Simulation summary

F4 Li1 V1 (No. 65), neutral F self-interstitial, 24-atom cell
functional: optPBE-vdW
density of states within about 0.4 eV of the Fermi energy: 0.328 states/eV per atom
degree of spin polarisation around E$_F$: 99.98 %
cell spin magnetic moment: 7 μB
max. atomic spin moment m$_s$: 1.686 μB

PtZn2Al (P63/mmc), neutral Al-on-Zn antisite, 32-atom cell
functional: MN12-L
density of states within about 0.4 eV of the Fermi energy: 0.207 states/eV per atom

Ba1 Sr1 (No. 194), neutral Sr-on-Ba antisite, 36-atom cell
functional: DFT-PBEsol
density of states within about 0.4 eV of the Fermi energy: 1.512 states/eV per atom

Ge4 Ir3 Zr1 (No. 6)
functional: DFT-PBEsol
density of states within about 0.4 eV of the Fermi energy: 0.480 states/eV per atom

As2 Sb1 Sn1 (No. 160), Bi dopant on a Sn site, 25% Bi
functional: v2-sregTM
density of states within about 0.4 eV of the Fermi energy: 0.358 states/eV per atom

Al2 C2 Cr1 Ta3 (No. 156)
functional: DFT (r2SCAN)
density of states within about 0.4 eV of the Fermi energy: 0.414 states/eV per atom

Al1 Cu2 Ni1 (No. 123)
functional: DFT (r2SCAN)
density of states within about 0.4 eV of the Fermi energy: 0.400 states/eV per atom

Hf1 Pt1 Sc1 (No. 62)
functional: DFT-PBEsol
density of states within about 0.4 eV of the Fermi energy: 0.721 states/eV per atom

Ag2 Al1 Y3 (No. 12)
functional: vdW-DF3-opt2
density of states within about 0.4 eV of the Fermi energy: 0.842 states/eV per atom

Mg3IrZn8 (Cm), neutral Mg vacancy (next to 1 Ir, 3 Mg and 12 Zn), 36-atom cell
functional: BLYP
density of states within about 0.4 eV of the Fermi energy: 0.218 states/eV per atom

Hf3 Pt3 Ti2 (No. 193), neutral B interstitial defect, 32-atom cell
functional: SCAN
density of states within about 0.4 eV of the Fermi energy: 0.805 states/eV per atom

LaZrNi4Ga2 (P-6m2), Fe substituting for Ni (10-fold site), 25% Fe
functional: WC
density of states within about 0.4 eV of the Fermi energy: 0.940 states/eV per atom
degree of spin polarisation around E$_F$: -26.00 %
cell spin magnetic moment: 2.227 μB
max. atomic spin moment m$_s$: 2.327 μB